When the reaction Mo(C6H6)2* → Mo(cyclo[CCHCHCHCHCH])(C6H6)* + H* on Mo(321) precovered with 10.8 H per nm² (surface cell area 1.67 nm²) is calculated with harmonic transition-state theory on rev-vdW-DF2 (remark: this method missed its lab check on clean surfaces' barriers; may be too fast, as any rise to the separated fragments isn't counted), the log10 of the reaction probability per collision from the gas (300 °C, if the layer doesn't block it) is 0.0.

We ran harmonic transition-state theory on rev-vdW-DF2 on the reaction (CH3)2NNH2* → N(CH3)2* + NH2* on Rh(111) precovered with 1.9 (EtCp) per nm² (surface cell area 1.57 nm²) (remark: this method missed its lab check on clean surfaces' barriers; any barrier to entering the layer is left out; may be too fast, as any rise to the separated fragments isn't counted) and found that its log10 of the reaction probability per collision from the gas (300 °C, if the layer doesn't block it) is 0.0.

We ran harmonic transition-state theory on r2SCAN+rVV10//rev-vdW-DF2 on the reaction Ru(acac)2(CO)2* → Ru(CH3C(O)CHC(CH2)O)(acac)(CO)2* + H* on Ru(10-15) precovered with 8.9 H per nm² (1.69 nm² cell, acac: acetylacetonate) (remark: the same calculation in rev-vdW-DF2 missed its lab check on clean surfaces' barriers; any barrier to entering the layer is left out; may be too fast, as any rise to the separated fragments isn't counted) and found that its log10 of the reaction probability per collision from the gas (300 °C, if the layer doesn't block it) is 0.0.

We ran harmonic transition-state theory on r2SCAN+rVV10//rev-vdW-DF2 on the reaction AlH3(N(CH3)3)* → AlH2(N(CH3)3)* + H* on Al-terminated Al3Ta(110) precovered with 7.2 CH3 per nm² (1.4 nm² cell) (remark: the same calculation in rev-vdW-DF2 missed its lab check on clean surfaces' barriers; the layer has a lower arrangement that the search missed; any barrier to entering the layer is left out; only an estimate, as no saddle converged; may be too fast, as any rise to the separated fragments isn't counted) and found that its log10 of the reaction probability per collision from the gas (300 °C, if the layer doesn't block it) is 0.0.

When the reaction Sc(MeCp)3* → Sc(cyclo[C(CH2)CHCHCHCH])(MeCp)2* + H* on Sc/Si-terminated ScSi(010) (axes c < a < b) is calculated with harmonic transition-state theory on RPBE//rev-vdW-DF2, the log10 of the reaction probability per collision from the gas (300 °C) is -15.0.

We ran harmonic transition-state theory on RPBE//rev-vdW-DF2 on the reaction NH3* → NH2* + H* on Ir(211) precovered with 1.6 hfac per nm² (1.82 nm² cell, hfac: hexafluoroacetylacetonate) (remark: any barrier to entering the layer is left out) and found that its log10 of the reaction probability per collision from the gas (300 °C, if the layer doesn't block it) is -2.2.

When the reaction Sc(N(CH3)2)3* → Sc(CH3NCH2)(N(CH3)2)2* + H* on Al/Sc-terminated Al3Sc(111) precovered with 10.3 H per nm² (surface cell area 2.03 nm²) is calculated with harmonic transition-state theory on optB88-vdW//rev-vdW-DF2 (remark: the same calculation in rev-vdW-DF2 missed its lab check on clean surfaces' barriers; may be too fast, as any rise to the separated fragments isn't counted), the log10 of the reaction probability per collision from the gas (300 °C, if the layer doesn't block it) is 0.0.

We ran harmonic transition-state theory on rev-vdW-DF2 on the reaction Al(C2H5)2(EtCp)* → Al(C2H5)(EtCp)* + C2H5* on Al/Ru-terminated RuAl(110) (remark: this method missed its lab check on barriers) and found that its log10 of the reaction probability per collision from the gas (300 °C) is 0.0.

We ran harmonic transition-state theory on RPBE//rev-vdW-DF2 on the reaction Al(CH3)3* → Al(CH3)2* + CH3* on Al/Co-terminated CoAl(110) precovered with 6.6 Cl per nm² (0.91 nm² cell) (remark: the saddle has no imaginary mode on a rigid slab; the layer rearranges into a higher form than its reference, and a lower one may exist; any barrier to entering the layer is left out; DFT didn't follow the whole path) and found that its log10 of the reaction probability per collision from the gas (300 °C, if the layer doesn't block it) is -18.4.

We ran harmonic transition-state theory on RPBE//rev-vdW-DF2 on SiCl4* → SiCl3* + Cl* on C-precovered, Si-terminated Mo3Si(110) (8.9 C/nm²) (surface cell area 1.35 nm²) (remark: the surface itself rearranges; may include a further rebuilding of the surface; a lower path may have been missed) and found that its log10 of the reaction probability per collision from the gas (300 °C, if the layer doesn't block it) is -13.7.

We ran harmonic transition-state theory on r2SCAN+rVV10//rev-vdW-DF2 on the reaction Co(iPr-dad)2* → Co(CH3CH(CH3)NCHCNCH(CH3)CH3)(iPr-dad)* + H* on Co/Si-terminated CoSi(100) precovered with 10.2 H per nm² (1.56 nm² cell, iPr-dad: 1,4-diisopropyl-1,4-diazabutadiene) (remark: the same calculation in rev-vdW-DF2 missed its lab check on clean surfaces' barriers; any barrier to entering the layer is left out; the slab's lower magnetic state isn't used; may be too fast, as any rise to the separated fragments isn't counted) and found that its log10 of the reaction probability per collision from the gas (300 °C, if the layer doesn't block it) is -13.2.

When the reaction Si2H6* → SiH3SiH2* + H* on Si-terminated C54-TiSi2(111) precovered with 3.9 (Cp) per nm² (surface cell area 1.82 nm²) is calculated with harmonic transition-state theory on RPBE//rev-vdW-DF2 (remark: the layer has a lower arrangement that the search missed; the saddle has no imaginary mode on a rigid slab; getting through the layer probably has a higher barrier), the log10 of the reaction probability per collision from the gas (300 °C, if the layer doesn't block it) is -18.5.